DFT results

An O atom (bonded to 1 Ga at 1.86 Å and 2 Hf at 2.02 to 2.13 Å; 0.7 Å into the amorphous HfO2 from the interface) in a stack of amorphous HfO2 on amorphous InGaZnO4 was studied in r2SCAN ΔSCF on HSE06 geometries (remark: atoms' shifts narrowly missed their lab check; one small model of the interface), where its EB − ⟨EB⟩ for O 1s (average taken inside the amorphous HfO2) equals 1.03 eV.
An O atom (bonded to 3 Hf at 2.03 to 2.19 Å; 3.1 Å from the defect's centre; 3.4 Å into the amorphous HfO2 from the interface) at an O vacancy with added H (charge +3; 5.1 Å into the amorphous HfO2 from the interface) in a stack of non-crystalline HfO2 layer over a non-crystalline InGaZn4O7 underlayer was studied in PBEsol ΔSCF on HSE06 geometries (remark: atoms' shifts narrowly missed their lab check; one small model of the interface; includes a wider rearrangement of the stack; atoms move off their sites; the passivant doesn't stay bonded at the defect; the defect has rebonded away from its first site), where its oxygen 1s binding energy minus its average over the interior of the amorphous HfO2 lacking the defect equals 0.58 eV, its O 1s binding energy shift due to initial-state effects, relative to the line averaged over the interior of the amorphous HfO2 before the defect is introduced equals 0.58 eV and its ΔBE(O 1s), final-state component, w.r.t. avg. BE inside defect-free a-HfO2 equals 0.00 eV.
An O atom (in C2H5OZn; bonded to C and Zn, and to Zn of the surface) of the adsorbed product of the step O-ZnEt* + H2O2 → O-Zn(OEt)* + H2O (earlier: ZnEt2 binds at O-H and loses Et as C2H6) on hydroxylated wurtzite ZnO(0001), with 5.6 bridging OH per nm² (coverage 0.92 per nm²) was studied in HSE06 ΔSCF on r2SCAN+rVV10 geometries (remark: not checked against measurements; the slab has an unscreened polarization field; the product may have lower forms), where its chemical shift ΔEb of the O 1s photoelectron line, referred to O attached to H and a second O in gas-phase H2O2 equals -6.80 eV.
An O atom (bonded to C and Al, and to Al of the surface) of intact adsorbed AlMe2(OiPr) on amorphous Al2O3 with 7.2 F per nm² (coverage 0.90 per nm²) was studied in r2SCAN ΔSCF on r2SCAN+rVV10 geometries (remark: not checked against measurements; one small patch, and a learned potential made the glass; the surface is metastable, as it has a lower form; a bond of the surface opens), where its O 1s core-level shift (CLS) referenced to the O with bonded neighbors C and Al in the free Me2Al(OiPr) molecule equals 1.62 eV, its initial-state part of the O 1s shift (relative to O bonded to C and Al in gaseous AlMe2(OiPr)) equals 2.40 eV and its final-state (screening) part of the O 1s shift (relative to O bonded to C and Al in gaseous AlMe2(OiPr)) equals -0.78 eV.
An O atom (bonded to 2 Si at 1.64 Å with an angle of 129°; 2.5 Å from the defect's centre; 1.8 Å into the Si from the interface) at a regular Si-Si bond with added NH (charge 0; 1.2 Å into the Si from the interface) in a stack of SiO2/Si(001) stack (structure 3) was studied in HSE06 ΔSCF (remark: atoms' shifts narrowly missed their lab check; one small model of the interface; includes this model's interface dipole), where its oxygen 1s binding energy minus its average over the interior of the amorphous SiO2 lacking the defect equals -1.47 eV.
Within PBEsol ΔSCF on HSE06 geometries, an O atom (bonded to 1 Al at 1.77 Å and 2 Zr at 1.96 to 2.62 Å; 1.5 Å from the defect's centre; 0.3 Å into the amorphous ZrO2 from the interface) at an O vacancy (charge +2; 1.1 Å into the amorphous Al2O3 from the interface) in a stack of non-crystalline ZrO2 layer over a non-crystalline Al2O3 underlayer (remark: atoms' shifts narrowly missed their lab check; one small model of the interface) is found to have an oxygen 1s binding energy minus its average over the interior of the amorphous ZrO2 lacking the defect of 0.89 eV, an O 1s binding energy shift due to initial-state effects, relative to the line averaged over the interior of the amorphous ZrO2 before the defect is introduced of 0.48 eV and a ΔBE(O 1s), final-state component, w.r.t. avg. BE inside defect-free a-ZrO2 of 0.41 eV.
Within PBEsol ΔSCF on HSE06 geometries, an O atom (bonded to 1 H at 1.03 Å, 1 Si at 1.63 Å and 1 Hf at 2.17 Å; bonded to the added H; 0.8 Å into the amorphous SiO2 from the interface) at interstitial H (charge +1; 0.6 Å into the amorphous SiO2 from the interface) in a stack of HfO2 (monoclinic, (001) orientation) on SiO2 (amorphous) (remark: atoms' shifts narrowly missed their lab check; one small model of the interface) is found to have an O 1s chemical shift relative to the same atom in the absence of the defect of 2.47 eV, an initial-state O 1s binding energy shift relative to the same atom in the defect-free structure of 2.06 eV and a final-state (screening) contribution to the O 1s binding energy shift relative to the same atom in the defect-free structure of 0.41 eV.
Within PBEsol ΔSCF on r2SCAN+rVV10 geometries, an O atom (in a molecule with no bond to the surface; bonded to C and Si; one of 3 alike) of intact adsorbed (3-aminopropyl)triethoxysilane on α-cristobalite SiO2(101) with 2.4 OSiMe3 and 2.4 OH per nm² (coverage 0.61 per nm²) (remark: not checked against measurements; one of several forms of this termination) is found to have a core-level O 1s binding-energy shift (relative to O bonded to C and Si in gaseous APTES) of -0.36 eV.
An O atom (bonded to C and Si; one of 3 alike) of intact adsorbed (3-aminopropyl)triethoxysilane on clean (111) surface of copper (0.67 nm⁻² coverage) was studied in r2SCAN ΔSCF on r2SCAN+rVV10 geometries (remark: not checked against measurements; the hole is probably overscreened in this small cell), where its core-level O 1s binding-energy shift (relative to O bonded to C and Si in gaseous APTES, after adding the adsorbate-free surface's work function) equals -0.20 eV and its final-state (screening) part of the O 1s shift (relative to O bonded to C and Si in gaseous APTES, after adding the adsorbate-free surface's work function) equals -1.41 eV.
An O atom (bonded to Si and Ge of the surface) of reacted RuO4 (split into O2Ru (on Ge and Si), O (on Ge and Si) and O (on Si)) on (100)-oriented Si0.5Ge0.5 in the 2×1 dimer reconstruction with one chemisorbed Cl at every dimer atom (0.82 nm⁻² coverage) was studied in PBEsol ΔSCF on r2SCAN+rVV10 geometries (remark: not checked against measurements; one random arrangement of the alloy; other products may be lower), where its O 1s binding energy shift relative to O bonded to Ru in gas-phase RuO4 equals -2.87 eV.
An O atom (neighbours Ga at 1.87 Å (which has 5 O), In at 2.15 Å (6 O), Ga at 2.17 Å (5 O), In at 2.23 Å (5 O); 2.48 Å from the defect) at interstitial H (charge -1; as H on metal; nearest metals In at 1.8 Å, In at 2.0 Å, Ga at 2.7 Å, Ga at 2.9 Å and Ga at 3.0 Å) in amorphous In-Ga oxide (In:Ga = 1:2) was studied in HSE06 ΔSCF on r2SCAN geometries (remark: not checked against measurements; a learned potential made the glass; usually not the lowest form at this charge; without the cell's charged background, about 0.2 eV higher per unit of positive charge), where its ΔEB(O 1s) with respect to the pristine-film O average equals -1.01 eV.
An O atom (bonded to 1 Hf at 2.07 Å and 3 In at 2.15 to 2.41 Å; bonded to the added Hf; 2.4 Å into the bixbyite In2O3 from the interface) at Hf on In's site with added H (charge +2; 3.6 Å into the bixbyite In2O3 from the interface) in a stack of amorphous-Al2O3/bixbyite-In2O3(001) stack was studied in PBEsol ΔSCF on HSE06 geometries (remark: atoms' shifts narrowly missed their lab check; one small model of the interface), where its core-level O 1s binding-energy shift (relative to the mean line inside the bixbyite In2O3 without the defect) equals 0.83 eV, its initial-state part of the O 1s shift (relative to the mean line inside the bixbyite In2O3 without the defect) equals 0.70 eV and its final-state (screening) part of the O 1s shift (relative to the mean line inside the bixbyite In2O3 without the defect) equals 0.13 eV.
Within r2SCAN ΔSCF on r2SCAN+rVV10 geometries, a surface O atom (bonded to H and 2 La, and to Zr of the adsorbate; level with the adsorbate-free surface's top heavy atom; one of 2 alike) beside the adsorbed product of the step O-Zr(C5H5)(NMe2)2* + H2O → O-Zr(C5H5)(NMe2)(OH)* + HNMe2 (earlier: ZrCp(NMe2)3 binds at O-H and loses NMe2 as HNMe2) on hydroxylated hexagonal La2O3(0001) surface at a coverage of 10.0 OH nm⁻² (0.83 nm⁻² coverage) (remark: its lab check passed, but had no case like this; one of several forms of this termination; the surface is metastable, as it has a lower form; the substrate's O line converged slowly; the product may have lower forms; a little less sure, as it converged slowly) is found to have an O 1s BE shift from the substrate signal of 2.39 eV and a core-hole screening contribution to the O 1s BE shift relative to the substrate signal of 1.25 eV.
An O atom (bonded to 2 Si at 1.60 Å with an angle of 157°; 3.0 Å into the amorphous SiO2 from the SiO2/HfO2 interface nearest the channel's upper face) in a stack of HfO2/SiO2 on Si0.5Ge0.5(001) strained to Si was studied in r2SCAN ΔSCF on HSE06 geometries (remark: atoms' shifts narrowly missed their lab check; one small model of the interface; the alloy is an ordered stand-in), where its O 1s BE shift (vs. mean line inside the a-SiO2 on top of the channel) equals -0.07 eV.
Within r2SCAN ΔSCF on r2SCAN+rVV10 geometries, an O atom (bonded to Ru, and to Pt of the surface; one of 3 alike) of intact adsorbed RuO4 on bare Pt(111) (coverage 0.94 per nm²) (remark: not checked against measurements) is found to have a BE(O 1s) + Φ(adsorbate-free surface) − BE(O 1s, O bonded to Ru in RuO4 gas) of -3.87 eV, an O 1s BE shift, initial-state part (adsorbate-free surface WF added, reference: O bonded to Ru in gas-phase RuO4) of -0.35 eV and an electronic relaxation part of the work-function-corrected oxygen 1s XPS shift vs. O attached to Ru in RuO4 vapour (Φ of the adsorbate-free surface added) of -3.52 eV.
Within r2SCAN ΔSCF on HSE06 geometries, an O atom (bonded to 3 Al at 1.77 to 1.83 Å; 3.6 Å from the defect's centre; 1.0 Å into the amorphous Al2O3 from the interface) at interstitial H (charge -1; 1.1 Å into the amorphous Al2O3 from the interface) in a stack of Al2O3 (amorphous) on Ga2O3(-201) (β phase) (remark: atoms' shifts narrowly missed their lab check; one small model of the interface; the glass has partly ordered) is found to have an O 1s chemical shift relative to the same atom in the absence of the defect of -0.23 eV.
Within r2SCAN ΔSCF on r2SCAN+rVV10 geometries, an O atom (in ClMoO2; bonded to Mo, and to Ti of the surface) of the adsorbed product of the step O-H* + MoO2Cl2 → O-MoO2Cl* + HCl on OH-terminated anatase TiO2(001) (4.7 terminal OH nm⁻²) (0.78 nm⁻² coverage) (remark: not checked against measurements; the real surface's full reconstruction is left out; the product may have lower forms) is found to have an O 1s binding energy shift relative to O bonded to Mo in gas-phase MoO2Cl2 of -1.96 eV and an initial-state term of ΔEB(O 1s) relative to O attached to Mo in MoO2Cl2 gas of -0.38 eV.
An O atom (neighbours In at 2.04 Å (which has 5 O), In at 2.10 Å (6 O), In at 2.34 Å (4 O); 1.99 Å from the defect) at an O vacancy holding one H (charge -1; as H on metal; the missing O was bonded to 3 In and 1 Ga; nearest metals Ga at 2.0 Å, In at 2.3 Å, In at 2.3 Å, In at 2.4 Å and Ga at 2.8 Å) in a-InGaZnO (In:Ga:Zn = 2:3:1) was studied in HSE06 ΔSCF on r2SCAN geometries (remark: not checked against measurements; a learned potential made the glass; it may ionize in a larger cell; metals trap two of the electrons, and in HSE06 such forms are almost never as stable as charge +1; includes a lasting rearrangement of the glass; without the cell's charged background, about 0.2 eV higher per unit of positive charge), where its ΔEB(O 1s) with respect to the pristine-film O average equals -1.24 eV.
Within PBEsol ΔSCF on r2SCAN geometries, the Be(Ga)–H(i) center in β-Ga2O3 in C2/m (charge 0, on the Ga site with 4 O at 1.84 to 1.87 Å, atom: O with 1 Be at 1.69 Å and 3 Ga at 2.04 to 2.08 Å, 1.7 Å from the defect) (remark: such values missed their lab check) is found to have a ΔEB(O 1s) relative to the same site in the perfect lattice of -0.49 eV and an O 1s core-level shift with respect to the site-averaged pristine bulk value of -0.38 eV.
Within r2SCAN ΔSCF, the Ca(Hf)–Cu(i) center in monoclinic HfO2 (charge -1, atom: O with 1 Cu at 1.97 Å, 2 Hf at 2.04 to 2.10 Å and 1 Ca at 2.30 Å, 2.0 Å from the defect) (remark: such values missed their lab check) is found to have a ΔEB(O 1s) relative to the same site in the perfect lattice of -0.31 eV, an O 1s core-level shift with respect to the site-averaged pristine bulk value of -0.56 eV, an O 1s BE shift due to initial-state effects, relative to the same lattice site in the pristine bulk of -0.23 eV and a final-state contribution to the O 1s core-level shift relative to the same site in the perfect crystal of -0.08 eV.
An O atom (of a hydroxyl; neighbours In at 2.12 Å (which has 5 O), In at 2.14 Å (5 O), In at 2.63 Å (6 O); H at 0.991 Å; 0.99 Å from the defect) at interstitial H (charge +1; as a hydroxyl; nearest metals Ga at 2.6 Å, In at 2.7 Å, In at 2.8 Å, In at 2.9 Å and Zn at 3.3 Å) in a-InGaZnO (In:Ga:Zn = 5:1:6) was studied in r2SCAN ΔSCF (remark: a learned potential made the glass; without the cell's charged background, about 0.2 eV higher per unit of positive charge), where its ΔEB(O 1s) with respect to the pristine-film O average equals 1.80 eV.
An O atom (bonded to 3 Hf at 2.03 to 2.19 Å; 4.4 Å from the defect's centre; 6.6 Å into the amorphous HfO2 from the interface) at an O vacancy (charge +2; 5.1 Å into the amorphous HfO2 from the interface) in a stack of amorphous HfO2/monolayer MoS2 stack was studied in r2SCAN ΔSCF on HSE06+D3(BJ) geometries (remark: atoms' shifts narrowly missed their lab check; one small model of the interface; includes a wider rearrangement of the stack), where its O 1s chemical shift relative to the same atom in the absence of the defect equals 0.90 eV.
An O atom (bonded to 3 Al at 1.80 to 1.84 Å; 3.0 Å from the defect's centre; 1.8 Å into the amorphous Al2O3 from the interface) at an As dangling bond (backed by one Al, one Ga and one In) with O in place of the As (charge 0; 0.7 Å into the In0.5Ga0.5As from the interface) in a stack of As-terminated In0.5Ga0.5As(001)/Al2O3 heterostructure was studied in r2SCAN ΔSCF on HSE06 geometries (remark: atoms' shifts narrowly missed their lab check; one small model of the interface; the alloy is an ordered stand-in), where its O 1s chemical shift relative to the same atom in the absence of the defect equals -0.31 eV.
An O atom (in C12H9Co2O6; bonded to C, and to Si of the surface; O-C 1.23 Å, O-surface Si 1.74 Å) of reacted dicobalt hexacarbonyl tert-butylacetylene (split into C12H9Co2O6 (on N and Si) and H (on N)) on bare β-Si3N4(0001) (coverage 0.67 per nm²) was studied in HSE06 ΔSCF on r2SCAN+rVV10 geometries (remark: not checked against measurements; the surface is metastable, as it has a lower form; other products may be lower), where its core-level O 1s binding-energy shift (relative to O bonded to C in gaseous CCTBA) equals -0.49 eV.